Computed values

Formula, Symmetry, System, Method, Remark, Result
Ag3Al3Cu2(11-20) slab, #156, thickness t = 7.1 Å, HSE, doubtful: it includes the strain energy of another functional's geometry, surface energy 0.9 J/m2
BPd2Pt6, #225, "Cu_Pt center, 1 out of 24", HSE, doubtful: it includes the strain energy of another functional's geometry, substitution energy E_sub -0.5 eV
CCaFO3Rb, #187, -, GGA-PBEsol, -, C33 105.5 GPa; C44 20.71 GPa; Poisson's ratio ν_H in the Hill approximation 0.291; longitudinal acoustic velocity (polycrystalline average) 5.284 km/s; polycrystalline shear wave velocity 2.867 km/s; elastic-constant Debye temperature T_D 388.1 K
Ag2Ta3(110) slab, #139, thickness t = 4.7 Å, HISS, doubtful: it includes the strain energy of another functional's geometry, surface energy 2.0 J/m2
PtAu, Cmmm, "(100) surface, 8.3 Å film", EAM (force field), -, surface energy 1.6 J/m2
Al5PSb2As2, Cm, -, WC, -, average volume per atom 25 Å^3/atom
Si2TaZr2, #127, "Bi_Si center, x_Bi = 12.5%", r2SCAN+SOC, "doubtful: the average over energy may be far from the value at the Fermi level itself, and can even change the other way", density of states within about 0.4 eV of the Fermi energy 0.400 states/eV per atom
AgPt6Zr, #123, "v_Pt× center (next to 2 Ag, 8 Pt and 2 Zr), 32-atom simulation cell", GGA-PBEsol, -, density of states within about 0.4 eV of the Fermi energy 0.755 states/eV per atom
indium(II) oxide (InO), #139, -, WC, -, average volume per atom 18 Å^3/atom
2H-CuO2Y, #194, "vanadium substituting for Cu, 1 out of 8", GGA-PBEsol, -, total spin moment m_s of the cell 2 μ_B; maximum local spin moment 1.391 μ_B
LaNbO4, I41/a, "Al substituting for Nb, 1 in 8", N12, -, total spin moment m_s of the cell 2.002 μ_B; maximum local spin moment 0.353 μ_B
Y8Bi3SbTe4, R-3m, "Se substituting for Te (site 1 of 2), 1 in 8", GGA-PBEsol, -, density of states within about 0.4 eV of the Fermi energy 0.411 states/eV per atom
GeSe3Sr(001) slab, #12, thickness t = 18.8 Å, PET-MAD-S 1.6 (machine-learned potential), -, surface energy 0.2 J/m2
Al2LaMgPt2, #164, -, GGA-PBEsol, -, density of states within about 0.4 eV of the Fermi energy 0.582 states/eV per atom
As4Ca2Ni3, #99, "P_As center (5-fold site), 1 out of 16", r²SCAN, -, lattice parameter a 4.047 Å; c 9.585 Å; average distance from the impurity site to the 5 nearest atoms 2.258 Å; volumetric strain based on volume per atom -0.775 %
As2Ga2In5P5, #8, "Ga_In× center (site 3 of 5), 42 atoms per supercell, pure elements as reference", r2SCAN+D3(BJ)-ATM, doubtful: it includes the strain energy of another functional's geometry, E_f -0.1 eV
rubidium pentafluoroantimonate(III) (Rb2SbF5), #63, "(001) surface plane, thickness t = 16.9 Å", HSE, -, EA 1.2 eV
HgMgS3Zn, #5, -, GW (G0W0 from r2SCAN), -, theoretical widest gap in the density of states around E_F 2.179 eV; theoretical energy separation between the highest filled and lowest empty states 2.179 eV
Co8Fe(100) slab, #139, thickness t = 3.7 Å, r²SCAN, doubtful: it includes the strain energy of another functional's geometry, surface energy 2.7 J/m2
InGa2AlP4, I-4, "neutral Al vacancy, 40-atom cell, from the pure elements", SevenNet-0 (machine-learned potential), -, E_f 3.3 eV
BeNaP, #129, -, WC, doubtful: it includes the strain energy of another functional's geometry, ΔE_f -0.5 eV atom⁻¹
NiScSn(110) slab, #216, thickness t = 6.5 Å, GGA-PBEsol, -, work function φ 3.9 eV
Pt4Si(100) slab, #129, thickness t = 3.9 Å, r²SCAN, -, work function φ 5.2 eV
Ag3AuSc2, #99, "Cd_Ag center (next to 5 Ag and 5 Sc), 1 out of 12", GGA-PBEsol, -, density of states within about 0.4 eV of the Fermi energy 0.379 states/eV per atom
ScCuSe2, P2/m, "I substituting for Se (next to 2 Cu and 3 Sc), 1 in 16", HSE, -, theoretical widest gap in the density of states around E_F 1.076 eV; theoretical energy separation between the highest filled and lowest empty states 0.000 eV
Ti3Te2, I4/mmm, "neutral Te vacancy, 45-atom cell, Ti-rich", HSE06+D3(BJ), doubtful: it includes the strain energy of another functional's geometry, E_f 2.2 eV
K2PdF6, P-3m1, "neutral K vacancy, 27-atom cell", GGA-PBEsol, -, theoretical widest gap in the density of states around E_F 2.097 eV; theoretical energy separation between the highest filled and lowest empty states 0.000 eV
rock-salt gallium monotelluride, -, "N_Te center, 1 out of 16", GGA-PBEsol, -, substitution energy E_sub 1.7 eV
GeSi2SnZr6, #38, -, TPSS, doubtful: it includes the strain energy of another functional's geometry, energy relative to the composition-weighted average of Zr3GeSi and Zr3SnSi in their Cmmm forms 6.027 meV/atom
TiNi5Cu2, I4/mmm, -, v2-sregTM, -, theoretical band gap E_g 0.0 eV
Pb2CGe, R3m, "N substituting for C, 25% N", r²SCAN, -, density of states within about 0.4 eV of the Fermi energy 0.301 states/eV per atom
TiP2O6F2, P-3m1, "sheet, 1 layer", r2SCAN+D3(BJ), -, ΔE_f -2.8 eV atom⁻¹